According to DFT-PBEsol, Sc3Ni2Zn (space group P4/mmm) ((100) plane strained biaxially by +2.4%, remaining dimensions unchanged) has a density of states within about 0.2 eV of the Fermi level of 0.709 states/eV per atom, an energy relative to the unstrained cell of 13.05 meV/atom and a mean in-plane stress, positive in tension of 5.070 GPa.
At the rVV10 level, SbTeBr (space group P2_1/m) shows a calculated band gap of 0.71 eV.
According to DFT-PBEsol, YZrNi4Al2 (space group P-6m2) (keeping the ScZrNi4Al2 lattice) has a resistivity from phonons at 300 K (in the basal plane) of 18.03 μΩ cm, a resistivity from phonons at 300 K (along c) of 30.43 μΩ cm, an electron-phonon coupling constant λ of 0.343 and an electrons' mean free path at 300 K of 5.489 nm.
According to WC, Cs6Au2I3Br (space group C2) has a mean electron effective mass of 0.61 m_e.
At the rigid-ion Morse (force field) level, BaSr3O4 (space group Pm-3m) shows a volume of 18.0 Å³/atom.
At the DFT-r2SCAN level, Al3BN2P2 (space group P-4m2) shows a formation energy of -0.91 eV/atom.
According to N12, Cs3AuBr2 (space group I4/mmm) has a volume of 49.6 Å³/atom.
At the DFT-r2SCAN level, TaWMoP3 (space group R3) shows a formation energy of -0.70 eV/atom.
According to SCAN+rVV10, MgWPt2 (space group P4/mmm) has a formation energy of -0.66 eV/atom.
According to DFT-HSE06, ZrGaAl2 (space group I4/mmm) (at 20 GPa) has a lowest optical phonon at the zone centre (negative if imaginary) of 104.2 cm⁻¹.
According to PET-OMAD-S (machine-learned potential), Al3N2P (space group I-4m2) has a lowest optical phonon at the zone centre (negative if imaginary) of 179.0 cm⁻¹.
At the DFT (LDA) level, GaAl3P3As (space group Pm) shows a volume of 20.5 Å³/atom.
At the DFT-r2SCAN level, CdSnBiSb (space group I2_12_12_1) shows a density of 6.386 g/cm³, a mean distance to the nearest neighbour of 2.852 Å, a lattice constant a of 6.584 Å, a lattice constant b of 6.718 Å, a lattice constant c of 13.21 Å and a mean distance from the Bi site to its 4 nearest neighbours of 2.916 Å.
According to DFT-r2SCAN, grumiplucite (HgBi2S4) has a formation energy of -0.41 eV/atom.
According to WC, BaMgAl3 (space group I-4m2) has a density of states within about 0.2 eV of the Fermi level of 0.367 states/eV per atom.
At the DFT-r2SCAN level, Sc3BiSe4Te2 (space group Cm) shows a calculated smallest direct gap of 1.165 eV.
At the DFT-r2SCAN level, MnNi5 (space group P4/mmm) (remark: not the ground state) shows a lowest optical phonon at the zone centre (negative if imaginary) of 110.6 cm⁻¹.
According to DFT-PBEsol, SrBaO4 (space group C2/m) has a lowest optical phonon at the zone centre (negative if imaginary) of 52.94 cm⁻¹, a mean electronic relative permittivity of 3.548 and a long-wavelength refractive index (mean over directions) of 1.884.
According to DFT-PBEsol, Sb3AsNb4O16 (space group P1) has a formation energy of -2.13 eV/atom.
According to DFT-HSE06, Ge5S3Se2 (space group C2/m) has a calculated band gap of 0.16 eV.
At the PET-OMat-S+D3(BJ) (machine-learned potential) level, Cd2Zn3SSe4 (space group R3m) (biaxially strained by -4.5% in the (11-20) plane) shows an energy relative to the unstrained cell of 29.56 meV/atom and a mean in-plane stress, positive in tension of -4.181 GPa.
At the ADP (force field) level, hcp Ni shows a lowest optical phonon at the zone centre (negative if imaginary) of 142.7 cm⁻¹.
According to PET-OMat-S (machine-learned potential), Ti3ZnIn2 (space group P4/mmm) has a volume of 18.0 Å³/atom.
At the DFT-r2SCAN level, Mg3Pb4S7 (space group R-3m) (under uniaxial strain of +2.25% in the [0001] direction) shows a volume of 22.9 Å³/atom.